1. Al2MgTe4 [I-4]: hybrid DFT (HSE06) calculated minimum direct band gap 3.03 eV